DFT results

HSE03 gives a neutral Te-on-Ti antisite in a sheet of TiSTe (under +3% of biaxial strain in its plane, 36-atom cell) (remark: doubtful) an electron affinity of 4.77 eV.